Computed values

We ran HISS on O_N near the SiO2/Si3N4 interface (2.4 Å into the amorphous Si3N4 from interface 2, at a site bonded to 3 Si) (remark: one site in one model; shallow levels aren't counted) and found that its stable charge state q for any EF in the a-Si3N4 gap is 1 e.